* GaAl₂N₃ (space group Cc), N_Ga defect, in the growth that favours it most: r2SCAN with HSE06 band edges defect formation energy ΔHD,q (q = +2, EF = EV) 6.02 eV, defect formation energy ΔHD,q (q = +1, EF = EV) 7.16 eV, defect formation energy ΔHD,q (q = 0, EF = EV) 9.33 eV, defect formation energy ΔHD,q (q = -1, EF = EV) 11.86 eV, defect formation energy ΔHD,q (q = -2, EF = EV) 15.96 eV
* Ba₂ZnGe₂O₇ (space group P4̄2₁m): r²SCAN V/N 16.2 Å³ per atom
* BaCaZnP₂ (space group Cmc2₁), La_Ca defect: DD-RSH-CAM (+/0) CTL above the VBM 1.25 eV, donor ionization energy (+/0) 0.02 eV
* TiRu₄Al₃ (101) surface (space group I4/mmm), outermost layer half a plane of Al, subsurface Ru, Al, Ru and Ti: r²SCAN surface energy γ 2.94 J m⁻²
* LaV₃O₉ (space group P2₁/m), v_O defect, site 2e at 0.07 0.25 0.35, in the growth that favours it most: r2SCAN with HSE06 band edges (remark: further charges may be stable) midgap formation energy 0.90 eV
* Ba₅As₃ (101̄1) surface (space group P6₃/mcm), outermost layer Ba, subsurface As, from the bulk band edges: r2SCAN+rVV10 ionization energy 2.65 eV
* iron(III) selenate (010) surface (space group P2₁/c), outermost layer O (out of Se₂O₃), subsurface 2 O, O, half a plane of Se, O, Se₂O₂ (out of Se₂O₃), O, 2 O, 2 Fe, O, 2 O, O, 2 Fe, 2 O, O, Se₂O₃, O, 2 O, O and 2 Se: r2SCAN+U displacement of surface oxygen atoms away from the middle of the slab 0.25 angstrom
* SiC (space group P3m1), interstitial H, in the growth that favours it most: r2SCAN with HSE06 band edges defect formation energy ΔHD,q (q = +1, EF = EV) 1.30 eV, defect formation energy ΔHD,q (q = 0, EF = EV) 3.71 eV, defect formation energy ΔHD,q (q = -1, EF = EV) 4.86 eV